Computed values

r²SCAN gives an O atom (bonded to 2 In and 2 Zn at 2.01 to 2.23 Å) (the lower in coupling of 2 such) in amorphous In-Ga-Zn oxide (In:Ga:Zn = 2:1:3) (defect-free, quenched sample 2) (remark: such values missed their lab check; a learned potential made the glass) a ¹⁷O NMR quadrupolar coupling parameter C_Q of 2.69 MHz and a quadrupole asymmetry parameter η of 0.52.